Computed values

LaNi2Ir3 (space group P6/mmm) / DFT-r2SCAN / energy of formation -0.5 eV per atom
orthorhombic La2Pd4Zn3 (space group Cmce) / DFT-r2SCAN / energy of formation -0.7 eV per atom
Cr4Fe5 (space group I4/mmm) / DFT-r2SCAN / energy of formation 0.2 eV per atom
Ce2RhN3 (space group Immm) / DFT-r2SCAN / energy of formation -1.3 eV per atom
triclinic C8H12NNaO10 (space group P-1) / r2SCAN+rVV10 / energy of formation -0.8 eV per atom
tetragonal Hf2FeCoIr2Ga2 (space group P-4m2) / DFT-r2SCAN / energy of formation -0.6 eV per atom
PdPt2In4 (space group R-3m) / DFT-r2SCAN / energy of formation -0.5 eV per atom
Cr3Mn5 (space group Cmmm) / DFT-r2SCAN / energy of formation 0.0 eV per atom
rhombohedral Fe4NiGa2 (space group R-3m) / DFT-r2SCAN / energy of formation -0.1 eV per atom
cubic ZrFeCoGa (space group F-43m) / DFT-r2SCAN / energy of formation -0.3 eV per atom
monoclinic YSbAt6 (space group C2) / r2SCAN+rVV10 / energy of formation -0.8 eV per atom
monoclinic Ba2Au6GeSb (space group C2/m) / DFT-r2SCAN / energy of formation -0.5 eV per atom